Calculated properties

DFT-PBEsol run on Cu₂Ga₃La (space group P6/mmm, #191) finished: DOS near E_F (about ±0.2 eV) = 0.308 states/eV per atom
DFT-r2SCAN run on S₅Sr₄Zn (space group I4/mmm, #139) finished: crystal density = 3.726 g/cc, mean nearest-neighbor separation = 2.777 Å, a-axis lattice constant = 4.213 Å, lattice parameter c = 28.93 Å, mean distance between the zinc site and the 6 closest atoms = 2.839 Å